First-principles data

Calculations on an indium-site vacancy next to aluminum substituting for zinc (V_In–Al_Zn) in indium gallium zinc oxide (InGaZnO4) [P2/m, #10] (Ga and Zn ordered in rows, charge -2, on the In site with 6 O at 2.15 to 2.21 Å, atom: O with 1 Al at 1.75 Å and 2 In at 2.11 Å, 1.7 Å from the defect) with PBEsol ΔSCF on r2SCAN geometries (remark: such values missed their lab check) yield an O 1s binding energy shift with respect to the corresponding site in the pristine bulk of -1.01 eV and an O 1s BE shift referenced to the mean over O sites in the pristine host of -1.24 eV.